First-principles data

| formula | case | theory | ionization potential [eV] |
|---|---|---|---|
| HfS2 | isolated sheet | r2SCAN | 6.7 |